According to transition-state theory on r2SCAN+rVV10, the reaction O-H* + Ru(EtCp)2 → O-Ru(EtCp)* + EtCpH (Ru(EtCp)2 = bis(ethylcyclopentadienyl)ruthenium) at a full inhibitor layer of butyltrihydroxysilane (bound by Si(nBu)(OH)3 → SiC4H11O3* + H*; 2.8 per nm²) on methylated a-SiO2 slab modeling SiOCH, bearing 2.8 Si-CH3 groups and 1.4 OH groups per nm² (at a gas pressure of 10 Pa, in a 1.45 nm² simulation cell) (remark: not checked against measurements; a higher saddle may lie on the way; a lower path may exist; one patch of a glass that a learned potential made; the slab may have a lower form; with estimated vibrations) has a log10 of the prefactor of the reaction from the adsorbed state in s⁻¹ (250 °C) of 13.2 and a log10 of the rate constant of the reaction from the adsorbed state in s⁻¹ (250 °C) of -23.0.

According to r2SCAN+rVV10, a Cl atom (bonded to 3 W of the surface; one of 3 alike) of reacted Si2Cl6 (split into ClSi (on W), Cl2Si (on W) and 3 × Cl (on W)) on bare W(110) (coverage 0.88 per nm²) (remark: other products may be lower) has a shortest bond length Cl-W (to the surface) of 2.48 Å, a longest bond length Cl-W (to the surface) of 2.58 Å and a height above the adsorbate-free surface's top heavy atom of 1.9 Å.